At the PBE0-D3(BJ)//ωB97X-D3(BJ) level, the gas-phase reaction HfCp2Cl2 + SiF(OH)(OSiH3)2 → Hf(OSiF(OSiH3)2)CpCl2 + CpH (second reactant: a molecular model of a silanol beside a fluoride; surface modeled: silica) (remark: not checked against measurements) shows a molar reaction enthalpy ΔrH at T = 298 K of -19.5 kJ mol⁻¹.

According to rev-vdW-DF2//r2SCAN+rVV10, the reaction O-Zr(C5H5)(NMe2)2* + H2O + H2O → O-Zr(C5H5)(NMe2)(OH)* + HNMe2 + H2O (co-reactant's ligand exchange; following O-H* + ZrCp(NMe2)3 → O-Zr(C5H5)(NMe2)2* + HNMe2; the grafted Zr is bonded to one O of the surface) on α-cristobalite SiO2(101) with 4.9 single silanols per nm² (1.63 nm² cell) (remark: not checked against measurements) has a co-adsorption energy of both molecules before reaction, negative if bound of -1.27 eV, a reaction energy from separated reactants to separated products of -0.48 eV, a ΔE_rxn from the separated reactants to the separated products, at the most favourable site found of -0.51 eV, an energy of reaction from isolated reactants to adsorbed products, before any product desorbs of -1.33 eV and a ΔE_des for release of both gas-phase products of 0.85 eV.

At the DFT (r2SCAN) level, B_Si at the CoSi2(111)/β-Si3N4(0001) coincidence interface (Si-terminated CoSi2) (substitution at the most open Si site, coverage one solute per 0.49 nm², 4 and 1 surface cells matched, relative rotation 0°, Si3N4 strained -1.2% and -1.2%) (remark: not checked against measurements; an idealized interface, with no sites tried inside the Si3N4) shows a segregation energy relative to a substitutional site in bulk CoSi2 (negative = favorable segregation) of -0.16 eV.

According to PBEsol on rescaled r2SCAN geometries, a freestanding 0.76 nm (110) film of copper in Fm-3m, #225 (6 layers of atoms, upper face decorated with ordered nitrogen adatoms at an areal density of 5.5 nm⁻²) has a density of states at the Fermi energy per conductor atom of 0.212 states/(eV atom).

According to ωB97M-V//ωB97X-D3(BJ), gaseous GaH(OH2) (name: aquahydridogallium) has a Ga(4p) character of the attached electron's orbital after anion fragmentation of 97 % and a root-mean-square radius of the orbital occupied by the excess electron in the dissociated anion of 2.6 angstrom.

According to scalar-relativistic r2SCAN, an isolated pair of neutral W and Bi atoms (lowest electronic state found, classical scattering by the repulsive part of the potential, by centre-of-mass energy) (remark: not checked against measurements) has a MTCS at 100 eV of 6.13 Å², a MTCS at 300 eV of 3.99 Å², a MTCS at 1000 eV of 2.33 Å² and a MTCS at 3000 eV of 1.35 Å².

According to DFT (r2SCAN), a (10-10)-oriented surface of zinc in P63/mmc, #194 (15.8 Å thick slab, relaxed (1×1) surface, cleaved between atomic layers 1.51 Å apart, Zn atom 2.19 Å below the topmost atom) (remark: may depend on the slab's thickness) has an outward relaxation relative to the bulk-terminated position of -0.16 angstrom, an in-plane displacement from the bulk position of 0.34 angstrom, a Bader charge of -0.03 e and a shortest Zn-Zn interatomic distance of 2.566 angstrom.

At the ωB97X-D3(BJ) level, gaseous CHBr3⁻ (doublet, anion of: tribromomethane) shows a ZPE of 0.427 eV, an ω_min (harmonic) of 38 cm-1 and a highest harmonic frequency ω_max of 3242 cm-1.